First-principles data

Formula	Symmetry	Theory	Remark	Result
Mn3Pd4Ga	I4/mmm	r²SCAN	-	elastic modulus c11 196 GPa; elastic modulus c12 109 GPa; elastic modulus c13 125 GPa; elastic modulus c33 200 GPa; elastic modulus c44 88.3 GPa; elastic modulus c66 88.0 GPa
NdMoBO6	P2_1/c	r²SCAN	-	elastic modulus c11 169 GPa; elastic modulus c12 23.5 GPa; elastic modulus c13 71.9 GPa; elastic modulus c22 124 GPa; elastic modulus c23 75.1 GPa; elastic modulus c33 177 GPa
Sr2YAlTe5	Cmc21	r2SCAN+rVV10	-	elastic modulus c11 79.7 GPa; elastic modulus c12 18.9 GPa; elastic modulus c13 26.3 GPa; elastic modulus c22 48.8 GPa; elastic modulus c23 26.3 GPa; elastic modulus c33 52.8 GPa
Sr3Au4Ga2	C2/m	r²SCAN	-	elastic modulus c46 -4.4 GPa
Tm5Sb3	P63/mcm	r2SCAN+rVV10	-	elastic modulus c11 146 GPa; elastic modulus c12 67.9 GPa; elastic modulus c13 35.5 GPa; elastic modulus c33 137 GPa; elastic modulus c44 40.8 GPa
HfZn3	P6_3/mmc	r²SCAN	elastically unstable	elastic modulus c11 122 GPa; elastic modulus c12 148 GPa; elastic modulus c13 79.9 GPa; elastic modulus c33 198 GPa; elastic modulus c44 45.3 GPa
Ag2MnInSe4	I-4	r2SCAN+rVV10	-	elastic modulus c16 -0.5 GPa
HfZrTiRh	Imm2	r²SCAN	-	elastic modulus c44 66.8 GPa; elastic modulus c55 47.0 GPa; elastic modulus c66 49.6 GPa
ZrSiTe4	Cmc2_1	r2SCAN+rVV10	-	elastic modulus c44 21.1 GPa; elastic modulus c55 23.3 GPa; elastic modulus c66 14.7 GPa
Pd8Au2Ge	C2/m	r²SCAN	-	elastic modulus c11 272 GPa; elastic modulus c12 124 GPa; elastic modulus c13 119 GPa; elastic modulus c22 196 GPa; elastic modulus c23 156 GPa; elastic modulus c33 251 GPa
CsCl-type Mg0.5Hg0.5	-	r²SCAN	-	elastic modulus c11 61.8 GPa; elastic modulus c12 53.6 GPa; elastic modulus c44 25.8 GPa
ScZr2Al3	Imma	r²SCAN	-	elastic modulus c11 160 GPa; elastic modulus c12 79.9 GPa; elastic modulus c13 58.6 GPa; elastic modulus c22 133 GPa; elastic modulus c23 79.4 GPa; elastic modulus c33 163 GPa
Mg2NiSbO6	P21/m	r2SCAN+U	-	elastic modulus c11 255 GPa; elastic modulus c12 90.1 GPa; elastic modulus c13 101 GPa; elastic modulus c22 299 GPa; elastic modulus c23 109 GPa; elastic modulus c33 343 GPa
Ca2NiZn	P2_1/m	r²SCAN	-	elastic modulus c11 59.1 GPa; elastic modulus c12 29.1 GPa; elastic modulus c13 23.1 GPa; elastic modulus c22 68.8 GPa; elastic modulus c23 29.7 GPa; elastic modulus c33 61.4 GPa
Cr2ZnC	P6_3/mmc	r²SCAN	-	elastic modulus c11 311 GPa; elastic modulus c12 61.6 GPa; elastic modulus c13 84.0 GPa; elastic modulus c33 267 GPa; elastic modulus c44 110 GPa
Sc4Hf2Zr	Immm	r²SCAN	-	elastic modulus c11 170 GPa; elastic modulus c12 29.9 GPa; elastic modulus c13 27.1 GPa; elastic modulus c22 138 GPa; elastic modulus c23 44.8 GPa; elastic modulus c33 142 GPa